Simulation summary

Zn$_2$Pd$_4$Sr$_3$ (C2/m, No. 12) was studied in r²SCAN, where its volume-normalised absorption cross-section of a small spherical particle in water over 400–700 nm equals 28 μm²/μm³ and its volume-normalised absorption cross-section of a small spherical particle in water over 700–1350 nm equals 8.1 μm²/μm³. TlK (P6$_3$/mmc, No. 194) was studied in r²SCAN, where its volume-normalised absorption cross-section of a small spherical particle in water over 400–700 nm equals 33 μm²/μm³ and its volume-normalised absorption cross-section of a small spherical particle in water over 700–1350 nm equals 4.4 μm²/μm³. Ba2RhAgGa (P4/nmm) was studied in r²SCAN, where its volume-normalised absorption cross-section of a small spherical particle in water over 400–700 nm equals 30 μm²/μm³ and its volume-normalised absorption cross-section of a small spherical particle in water over 700–1350 nm equals 9.1 μm²/μm³. Sc3Pt2Ga9 (Immm) was studied in r²SCAN, where its volume-normalised absorption cross-section of a small spherical particle in water over 400–700 nm equals 11 μm²/μm³ and its volume-normalised absorption cross-section of a small spherical particle in water over 700–1350 nm equals 4.1 μm²/μm³. Within r²SCAN, Ag$_2$Mg$_5$Y (Immm, No. 71) is found to have a volume-normalised absorption cross-section of a small spherical particle in water over 400–700 nm of 17 μm²/μm³ and a volume-normalised absorption cross-section of a small spherical particle in water over 700–1350 nm of 4.3 μm²/μm³. Within r²SCAN, Ga$_6$Ca$_5$ (Cmmm, No. 65) is found to have a volume-normalised absorption cross-section of a small spherical particle in water over 400–700 nm of 22 μm²/μm³ and a volume-normalised absorption cross-section of a small spherical particle in water over 700–1350 nm of 7.4 μm²/μm³. Within r²SCAN, V5Mn4Co (P4/mmm) is found to have a volume-normalised absorption cross-section of a small spherical particle in water over 400–700 nm of 9.4 μm²/μm³ and a volume-normalised absorption cross-section of a small spherical particle in water over 700–1350 nm of 5.0 μm²/μm³. Ga$_5$Y$_2$ (C2/m, No. 12) was studied in r²SCAN, where its volume-normalised absorption cross-section of a small spherical particle in water over 400–700 nm equals 11 μm²/μm³ and its volume-normalised absorption cross-section of a small spherical particle in water over 700–1350 nm equals 4.3 μm²/μm³. Within r²SCAN, Cu$_2$SrSi$_2$ (I4/mmm, No. 139) is found to have a volume-normalised absorption cross-section of a small spherical particle in water over 400–700 nm of 20 μm²/μm³ and a volume-normalised absorption cross-section of a small spherical particle in water over 700–1350 nm of 10 μm²/μm³. Sn$_4$Ag$_2$La$_3$ (C2/m, No. 12) was studied in r²SCAN, where its volume-normalised absorption cross-section of a small spherical particle in water over 400–700 nm equals 15 μm²/μm³ and its volume-normalised absorption cross-section of a small spherical particle in water over 700–1350 nm equals 4.9 μm²/μm³. beta-AlCuAu$_2$ was studied in r²SCAN, where its volume-normalised absorption cross-section of a small spherical particle in water over 400–700 nm equals 22 μm²/μm³ and its volume-normalised absorption cross-section of a small spherical particle in water over 700–1350 nm equals 1.4 μm²/μm³. AuAgSr$_2$As$_2$ (P$\bar{6}$m2, No. 187) was studied in r²SCAN+rVV10, where its volume-normalised absorption cross-section of a small spherical particle in water over 400–700 nm equals 9.0 μm²/μm³ and its volume-normalised absorption cross-section of a small spherical particle in water over 700–1350 nm equals 2.4 μm²/μm³. ThY$_2$Cs$_3$S$_6$ (C2/m, No. 12) was studied in r²SCAN+rVV10, where its volume-normalised absorption cross-section of a small spherical particle in water over 400–700 nm equals 1.2 μm²/μm³ and its volume-normalised absorption cross-section of a small spherical particle in water over 700–1350 nm equals 5.3 μm²/μm³. Zr2NiGe2 (C2/m) was studied in r²SCAN, where its volume-normalised absorption cross-section of a small spherical particle in water over 400–700 nm equals 13 μm²/μm³ and its volume-normalised absorption cross-section of a small spherical particle in water over 700–1350 nm equals 5.0 μm²/μm³. SnY$_3$Se$_2$ (Immm, No. 71) was studied in r²SCAN+rVV10, where its volume-normalised absorption cross-section of a small spherical particle in water over 400–700 nm equals 16 μm²/μm³ and its volume-normalised absorption cross-section of a small spherical particle in water over 700–1350 nm equals 12 μm²/μm³. WTa$_3$ (Pm$\bar{3}$n, No. 223) was studied in r²SCAN, where its volume-normalised absorption cross-section of a small spherical particle in water over 400–700 nm equals 11 μm²/μm³ and its volume-normalised absorption cross-section of a small spherical particle in water over 700–1350 nm equals 3.8 μm²/μm³. AlGaAuZr (Pmmm, No. 47) was studied in r²SCAN, where its volume-normalised absorption cross-section of a small spherical particle in water over 400–700 nm equals 13 μm²/μm³ and its volume-normalised absorption cross-section of a small spherical particle in water over 700–1350 nm equals 6.5 μm²/μm³. Cu$_2$Mg$_3$Ca (P6/mmm, No. 191) was studied in r²SCAN, where its volume-normalised absorption cross-section of a small spherical particle in water over 400–700 nm equals 28 μm²/μm³ and its volume-normalised absorption cross-section of a small spherical particle in water over 700–1350 nm equals 2.1 μm²/μm³. Ca2Pd2Si (C2/c) was studied in r²SCAN, where its volume-normalised absorption cross-section of a small spherical particle in water over 400–700 nm equals 27 μm²/μm³ and its volume-normalised absorption cross-section of a small spherical particle in water over 700–1350 nm equals 4.7 μm²/μm³. Ag$_3$PdY$_2$ (Pmm2, No. 25) was studied in r²SCAN, where its volume-normalised absorption cross-section of a small spherical particle in water over 400–700 nm equals 31 μm²/μm³ and its volume-normalised absorption cross-section of a small spherical particle in water over 700–1350 nm equals 4.2 μm²/μm³. Within r²SCAN, Ag$_5$MgY$_2$ (I4/mmm, No. 139) is found to have a volume-normalised absorption cross-section of a small spherical particle in water over 400–700 nm of 24 μm²/μm³ and a volume-normalised absorption cross-section of a small spherical particle in water over 700–1350 nm of 6.0 μm²/μm³. Within r²SCAN, Pt$_3$NiY$_2$Si$_4$ (P$\bar{4}$m2, No. 115) is found to have a volume-normalised absorption cross-section of a small spherical particle in water over 400–700 nm of 20 μm²/μm³ and a volume-normalised absorption cross-section of a small spherical particle in water over 700–1350 nm of 7.6 μm²/μm³. GaInNi (F$\bar{4}$3m, No. 216) was studied in r²SCAN, where its volume-normalised absorption cross-section of a small spherical particle in water over 400–700 nm equals 15 μm²/μm³ and its volume-normalised absorption cross-section of a small spherical particle in water over 700–1350 nm equals 4.7 μm²/μm³. CdTlSb (Pnma) was studied in r²SCAN+rVV10, where its volume-normalised absorption cross-section of a small spherical particle in water over 400–700 nm equals 7.9 μm²/μm³ and its volume-normalised absorption cross-section of a small spherical particle in water over 700–1350 nm equals 2.6 μm²/μm³. BiInPd$_6$Ba$_2$ (C2/m, No. 12) was studied in r²SCAN, where its volume-normalised absorption cross-section of a small spherical particle in water over 400–700 nm equals 20 μm²/μm³ and its volume-normalised absorption cross-section of a small spherical particle in water over 700–1350 nm equals 6.2 μm²/μm³. Pd$_2$P (Fm$\bar{3}$m, No. 225) was studied in r²SCAN, where its volume-normalised absorption cross-section of a small spherical particle in water over 400–700 nm equals 32 μm²/μm³ and its volume-normalised absorption cross-section of a small spherical particle in water over 700–1350 nm equals 4.8 μm²/μm³. Within r²SCAN, YScPtAu (F-43m) is found to have a volume-normalised absorption cross-section of a small spherical particle in water over 400–700 nm of 30 μm²/μm³ and a volume-normalised absorption cross-section of a small spherical particle in water over 700–1350 nm of 7.2 μm²/μm³. Sn$_6$NiLu$_2$ (Cmmm, No. 65) was studied in r²SCAN, where its volume-normalised absorption cross-section of a small spherical particle in water over 400–700 nm equals 13 μm²/μm³ and its volume-normalised absorption cross-section of a small spherical particle in water over 700–1350 nm equals 4.0 μm²/μm³. BaPdZrSe3 (P21/m) was studied in r²SCAN+rVV10, where its volume-normalised absorption cross-section of a small spherical particle in water over 400–700 nm equals 7.8 μm²/μm³ and its volume-normalised absorption cross-section of a small spherical particle in water over 700–1350 nm equals 1.5 μm²/μm³. perovskite EuLiH$_3$ was studied in r²SCAN, where its volume-normalised absorption cross-section of a small spherical particle in water over 400–700 nm equals 8.0 μm²/μm³ and its volume-normalised absorption cross-section of a small spherical particle in water over 700–1350 nm equals 6.6 μm²/μm³. Within r²SCAN, Sn$_2$Pd$_5$Y (Immm, No. 71) is found to have a volume-normalised absorption cross-section of a small spherical particle in water over 400–700 nm of 17 μm²/μm³ and a volume-normalised absorption cross-section of a small spherical particle in water over 700–1350 nm of 6.2 μm²/μm³. Within r²SCAN, ZnCuSb$_2$ (Amm2, No. 38) is found to have a volume-normalised absorption cross-section of a small spherical particle in water over 400–700 nm of 17 μm²/μm³ and a volume-normalised absorption cross-section of a small spherical particle in water over 700–1350 nm of 2.5 μm²/μm³.